Computed values

optB88-vdW//r2SCAN+rVV10 run on HfO₂ (amorphous, bare surface), tricarbonyl(2,3-dimethylbutadiene)ruthenium adsorbed, slab cell with a surface area of 1.19 nm² (remark: not checked against measurements; one patch of a glass that a learned potential made) finished: molecular adsorption energy (negative if bound) = -1.30 eV
optB88-vdW//r2SCAN+rVV10 run on a-SiO₂ with an OH site density of 4.1 sites/nm², tetrakis(dimethylamido)hafnium adsorbed on a full inhibitor layer of octylphosphonic acid (bound by OctPO3H2 + OH* → PC8H18O3* + H2O; 4.1 per nm²), less one molecule per cell,, slab cell with a surface area of 1.45 nm² (remark: not checked against measurements; one patch of a glass that a learned potential made; the reference layer relaxed to a lower form; the slab has a lower form) finished: molecular adsorption energy (negative if bound) = -1.11 eV